Within LAK on r2SCAN geometries, a Zn atom (bonded to 5 O; to 4 O without the defect; 3.18 Å from the defect) at interstitial H (charge +1; as a hydroxyl; nearest metals Zn at 2.2 Å, In at 2.6 Å, Ga at 2.7 Å, In at 2.8 Å and Ga at 2.9 Å) in amorphous form of InGaZnO₄ (remark: such values missed their lab check; a learned potential made the glass) is found to have a quadrupole coupling C_Q of ⁶⁷Zn of -29.5 MHz.